DFT results

With r2SCAN, we obtain for a (001)-oriented surface of CaTa₆Ru₃ (P4/mmm) a surface energy of 1.20 J/m².

Calculations on a (001)-oriented surface of NbPtAu (I4mm) with r2SCAN yield a surface energy of 0.93 J/m².